Computed values

- Hf1 Se2 in P6₃mc, same cell size and shape as HfS₂: PBE+D3(BJ) mean distance to the nearest neighbour 2.627 Å, mean distance from the Se site to its 3 nearest neighbours 2.629 Å
- Mo1 Re1 Se4 in Cm, same cell size and shape as MoReTe₄: r2SCAN+D3(BJ) mean distance to the nearest neighbour 2.540 Å, mean distance from the Se site to its 3 nearest neighbours 2.558 Å
- ordered WS₁.₇₅Te₀.₂₅ in Cm, under uniaxial strain of +1.6% in the [100] direction, other dimensions fixed: PBE+D3(BJ) mean distance to the nearest neighbour 2.435 Å, shortest distance from Te to its first shell of neighbours 2.708 Å, longest distance from Te to its first shell of neighbours 2.720 Å
- Ca1 O2 Ru1 S1 in P4/mmm, same cell size and shape as SrRuO₂S: PBE mean distance to the nearest neighbour 2.249 Å, mean distance from the Ca site to its 4 nearest neighbours 2.808 Å
- ordered Bi₂Se₁.₅Te₁.₅ in Pm, (001) plane strained biaxially by +1.5%, remaining dimensions unchanged: PBE+D3(BJ) mean distance to the nearest neighbour 2.887 Å, shortest distance from Te to its first shell of neighbours 2.947 Å, longest distance from Te to its first shell of neighbours 3.353 Å
- In2AlSbAs2 in I-4m2, -3% biaxial strain in the (001) plane, other dimensions held: PBE mean distance to the nearest neighbour 2.581 Å, shortest distance from As to its first shell of neighbours 2.486 Å, longest distance from As to its first shell of neighbours 2.635 Å
- Hf3 S1 Se7 Ti1, two-dimensional structure, under an in-plane biaxial strain of +4%: PBEsol mean distance to the nearest neighbour 2.610 Å, height between the outermost atoms 3.107 Å, shortest distance from Hf to its first shell of neighbours 2.550 Å, longest distance from Hf to its first shell of neighbours 2.704 Å
- defect chalcopyrite CdGa₂Se₄, (001) plane strained biaxially by -1.5%, remaining dimensions unchanged: PBE mean distance to the nearest neighbour 2.477 Å, shortest distance from Cd to its first shell of neighbours 2.666 Å, longest distance from Cd to its first shell of neighbours 2.666 Å
- Co1 Ge1 Ni1 Si1 in Pmc2₁, +1.8% shear, axes [001] and [100]: LDA mean distance to the nearest neighbour 2.260 Å, shortest distance from Ni to its first shell of neighbours 2.293 Å, longest distance from Ni to its first shell of neighbours 2.742 Å
- Au2 Na1 in Fd3̄m: PBEsol (remark: doubtful) mean distance to the nearest neighbour 2.915 Å, lattice constant a 7.797 Å, mean distance from the Au site to its 6 nearest neighbours 2.757 Å [measured: a = 7.81 Å (Cu2Mg type (C15))]
- alpha-quartz SiO2 in P3221, +2% uniaxial strain along [11-20], other dimensions held: PBEsol mean distance to the nearest neighbour 1.621 Å, shortest distance from Si to its first shell of neighbours 1.621 Å, longest distance from Si to its first shell of neighbours 1.625 Å
- Bi1 Ga1 Ni2 in Pmn2₁, under uniaxial strain of +1.5% in the [001] direction, other dimensions fixed: PBE mean distance to the nearest neighbour 2.548 Å, shortest distance from Bi to its first shell of neighbours 2.777 Å, longest distance from Bi to its first shell of neighbours 3.469 Å
- C1 Fe4 O1 V4 in Pmmm, same cell size and shape as Mn₄Fe₄CO: PBEsol mean distance to the nearest neighbour 2.036 Å, mean distance from the V site to its 2 nearest neighbours 1.887 Å
- PbGeSe2 in P-6m2, on the lattice of CdGeSe2: rVV10 mean distance to the nearest neighbour 2.726 Å, mean distance from the Pb site to its 4 nearest neighbours 2.883 Å
- Ce3 Ga1 in Pm3̄m, same cell size and shape as Ce₃Al: LDA mean distance to the nearest neighbour 3.192 Å, mean distance from the Ga site to its 12 nearest neighbours 3.192 Å
- Mo3 Se2 Te6 W1 in P3m1, (0001) plane strained biaxially by +2.4%, remaining dimensions unchanged: r2SCAN+rVV10 mean distance to the nearest neighbour 2.681 Å, shortest distance from Te to its first shell of neighbours 2.726 Å, longest distance from Te to its first shell of neighbours 2.734 Å
- YScO3 in P63/mmc, +3% biaxial strain in the (0001) plane, other dimensions held: PBE mean distance to the nearest neighbour 2.151 Å, shortest distance from Y to its first shell of neighbours 2.356 Å, longest distance from Y to its first shell of neighbours 2.356 Å
- Co1 Ge2 Mn2 Ni1 in P6̄m2, (0001) plane strained biaxially by -1.5%, remaining dimensions unchanged: PBEsol mean distance to the nearest neighbour 2.369 Å, shortest distance from Mn to its first shell of neighbours 2.528 Å, longest distance from Mn to its first shell of neighbours 2.624 Å
- SiSeBr2 in C2/m, on the lattice of SiTeBr2: rVV10 mean distance to the nearest neighbour 2.380 Å, mean distance from the Se site to its first shell of neighbours 2.259 Å
- ilmenite TiFeO₃, +6.75% shear, axes [11̄00] and [0001]: PBEsol mean distance to the nearest neighbour 1.912 Å, shortest distance from Fe to its first shell of neighbours 1.997 Å, longest distance from Fe to its first shell of neighbours 2.267 Å
- Ge1 Pt2 Ru2 Si3 in Pm, same cell size and shape as Pt₂Ni₂GeSi₃: PBEsol mean distance to the nearest neighbour 2.393 Å, mean distance from the Ru site to its 10 nearest neighbours 2.571 Å
- GdAgS2 in R3m, -3.6% biaxial strain in the (0001) plane, other dimensions held: PBE mean distance to the nearest neighbour 2.524 Å, shortest distance from Ag to its first shell of neighbours 2.464 Å, longest distance from Ag to its first shell of neighbours 2.767 Å
- Al1 Ga2 N4 Sc1 in P3m1, (0001) plane strained biaxially by +3.6%, remaining dimensions unchanged: PBE mean distance to the nearest neighbour 2.001 Å, shortest distance from N to its first shell of neighbours 1.909 Å, longest distance from N to its first shell of neighbours 2.179 Å
- Pt1 S1 Se1, two-dimensional structure: r2SCAN mean distance to the nearest neighbour 2.441 Å, height between the outermost atoms 2.562 Å, lattice constant a 3.620 Å, mean distance from the Pt site to its 6 nearest neighbours 2.452 Å